First-principles data

Q: What does r²SCAN with spin–orbit coupling give for electrons in CsZn2(BO3)Cl2 in R32?
A: The Seebeck coefficient at 600 K (doping 1e+18 per cm³) is -492 μV/K, the Seebeck coefficient at 600 K (doping 1e+19 per cm³) is -297 μV/K and the Seebeck coefficient at 600 K (doping 1e+20 per cm³) is -123 μV/K.